First-principles data

We ran GGA-PBEsol on BaK2S2 in P-3m1 (-0.5% uniaxial strain along [11-20]) and found that its a-axis lattice constant is 4.804 angstrom, its c-axis lattice parameter is 7.937 angstrom, its theoretical density is 2.937 g cm⁻³, its average nearest-neighbor distance ⟨dNN⟩ is 3.071 angstrom, its shortest S nearest-neighbour distance is 3.027 angstrom and its d_max from S to its first coordination shell is 3.317 angstrom.